Simulation summary

formula	symmetry	functional	ε$_{1}$ at 633 nm	imaginary relative permittivity (2nk) at 633 nm
CoAuSe$_{2}$	R$\bar{3}$m	r²SCAN	16	16
CuZn2Ga	P4/mmm	r²SCAN	-12	17
La$_{3}$P	Pnma	r²SCAN+rVV10	-8.6	18
ScTiRuRh	P4mm	r²SCAN	5.9	19
Pt$_{2}$Te$_{2}$Se	R$\bar{3}$m	r²SCAN+rVV10	-9.2	24
Ba$_{6}$Sn$_{2}$NS	Fm$\bar{3}$m	r²SCAN+rVV10	9.1	7.8
MoPdP2	P63/mmc	r²SCAN	11	22
Bi$_{6}$O$_{8}$F	R$\bar{3}$	r²SCAN	3.8	0.58
Mg$_{4}$AgSn	C2/c	r²SCAN	-22	27
Pt$_{3}$Zn$_{8}$	C2/m	r²SCAN	-1.9	14
Fe$_{2}$Pd$_{3}$Ag	P4/mmm	r²SCAN	-7.1	22
Ta$_{5}$CrRu$_{4}$	P4/mmm	r²SCAN	10	26
Ba2Ni4InSn	P-3m1	r²SCAN	0.68	13
Nb6Mo5Rh	Immm	r²SCAN	-11	32
ordered LaCuSn$_{0.5}$Si$_{0.5}$	P$\bar{6}$m2	r²SCAN	1.5	14
ScIn$_{2}$S$_{4}$	Imma	r²SCAN	3.4	1.8
Ni2Si	P4/nmm	r²SCAN	-1.1	19
BaIn2Ge2	P-3m1	r²SCAN	13	17
YZn$_{2}$Si$_{2}$	I4/mmm	r²SCAN	-6.3	23
TiRh6Ga	P4/mmm	r²SCAN	-6.9	39
Hf$_{2}$ZrSi$_{2}$	P4/mbm	r²SCAN	3.5	19
MgPd$_{6}$Cu	P4/mmm	r²SCAN	-11	18
ScRuPdAl	P4mm	r²SCAN	-2.9	17
LaNiAl4Ge2	R-3m	r²SCAN	10	21